First-principles data

formula, functional, remark, 0 K thermochemical limit for the reaction [eV]
gas-phase ion-pair formation e⁻ + HfCl3(OSiMe3) → HfCl3⁻ + OSiMe3⁺ (rearranged) + e⁻, B2GP-PLYP-D3(BJ)//ωB97X-D3(BJ), not checked against measurements, 10.93
the gas-phase dissociative electron attachment e⁻ + Al2Cl6 → AlCl3⁻ + AlCl3, r²SCAN-D4//ωB97X-D3(BJ), not checked against measurements, -0.12
the gas-phase dissociative electron attachment e⁻ + MoO2H2 → MoO2H + H⁻, CCSD(T)//ωB97X-D3(BJ), not checked against measurements; some of this molecule's thresholds have a large triples correction, 2.32
the gas-phase dissociative electron attachment e⁻ + SnCl(NH2)3 → SnCl(NH2)2⁻ + NH2, ωB97M-V//ωB97X-D3(BJ), not checked against measurements, 0.32